Computed values

Formula, System, Method, Remark, E_diss at 0 K [eV]
gas-phase dissociation Si(NH2)(OMe)⁻ → Si(NH2) + OCH3⁻, -, ωB97M-V//ωB97X-D3(BJ), not checked against measurements; more diffuse functions might bind the anion more; the ion is at best metastable, 2.55
gas-phase dissociation C2F5CH2OH⁻ (in loosely held pieces) → C2F5 + CH2OH⁻, "parent molecule: 2,2,3,3,3-pentafluoro-1-propanol", ωB97M-V//ωB97X-D3(BJ), not checked against measurements, 4.38